{"compound": "a Si dangling bond (backed by three C) with added Br near the interface of nitrided SiO2 on the polar faces of 4H-SiC", "system": "0.7 Å into the 4H-SiC from interface 1, the Si face, (0001), of 4H-SiC against nitrided SiO2", "method": "HSE", "remark": "one site in one model; the site was built around H, so may be tight; a lower structure may be missing; its depth differs with its charge; not checked against measurements", "binding energy of Br relative to a free Br atom (positive if bound), charge state 0 before and after binding [eV]": 3.21, "Eb(Br) (free-atom reference, EF = EV of 4H-SiC, positive if bound) [eV]": 1.67, "energy cost of removing the bound Br as a free atom with EF at mid-gap of 4H-SiC [eV]": 3.21, "binding energy with respect to free atomic bromine for a Fermi level at the 4H-SiC conduction-band edge (positive means favourable) [eV]": 2.90}